Computed values

Formula, Space group, System, Method, Remark, Surface energy [J/m²]
HfMoC(11-20), "P3m1, no. 156", 4.7 Å film, DFT-PBE, -, 2.62
Ti2AlAs(100), "Imm2, no. 44", 3.4 Å film, DFT-PBE, -, 1.41
In2NAs(100), "Pmn2_1, no. 31", 7.8 Å film, DFT-r2SCAN, -, 0.42
antimony arsenide (SbAs), "R3m, no. 160", "(11-20) facet, 18.3 Å film", r2SCAN+D4, doubtful: it includes the strain energy of another functional's geometry, 0.71
Hf2Au(001), "I4/mmm, no. 139", 17.3 Å film, SevenNet-l3i5 (machine-learned potential), -, 2.00
chalcopyrite zinc tin phosphide(110), "I-42d, no. 122", 6.0 Å film, PBEsol+D3, doubtful: it includes the strain energy of another functional's geometry, 1.05
TiHfCN, P4/mmm, "(110) surface, 8.9 Å film", WC, doubtful: it includes the strain energy of another functional's geometry, 1.68
marcasite-type ruthenium diarsenide(100), "Pnnm, no. 58", 5.4 Å film, DFT-PBEsol, -, 2.26
RhCo4Ni2, R3m, "(11-20) surface, 5.1 Å film", DFT-PBE, -, 2.25
Ti2CN(10-10), "P-3m1, no. 164", 7.8 Å film, DFT-PBE, -, 2.39
HfCoNiSi2(100), "I-4m2, no. 119", 3.7 Å film, DFT-PBEsol, -, 2.37
NbMoSi4, Cmmm, "(100) surface, 4.6 Å film", DFT-PBE, -, 1.93
PtPdGeSi, Pmn21, "(100) surface, 7.2 Å film", DFT-PBE, -, 1.20
MgZn3O4, Cm, "(010) surface, 8.1 Å film", vdW-DF-cx, doubtful: it includes the strain energy of another functional's geometry, 1.45
FeAs4, C2/c, "(001) surface, 20.7 Å film", PET-OMat-S (machine-learned potential), -, 0.49
TiNiGe(010), "Pnma, no. 62", 3.8 Å film, DFT (LDA), doubtful: it includes the strain energy of another functional's geometry, 2.26
bismuth oxyselenide (Bi2O2Se), "I4/mmm, no. 139", "(101) facet, 7.4 Å film", PBEsol+D3, doubtful: it includes the strain energy of another functional's geometry, 0.90
nickel monoaluminide (NiAl), "P2_13, no. 198", "(001) facet, 4.6 Å film", DFT-PBE, -, 1.77
epsilon-Ag3Sn(100), -, 9.8 Å film, PET-OMAD-S (machine-learned potential), -, 0.77
PbCdTe2(11-20), "R-3m, no. 166", 8.7 Å film, SevenNet-0 (machine-learned potential), -, 0.11
Ti3Mo4(110), "C2/m, no. 12", 12.7 Å film, EAM (force field), -, 2.06
PtNiGeSi, P21/m, "(010) surface, 5.3 Å film", DFT-PBEsol, -, 1.67
Hg2Zn3SeTe4(010), "Imm2, no. 44", 8.7 Å film, SevenNet-0 (machine-learned potential), -, 0.14
HfTiN2(110), "P4/mmm, no. 123", 4.3 Å film, PET-OMat-S (machine-learned potential), -, 1.16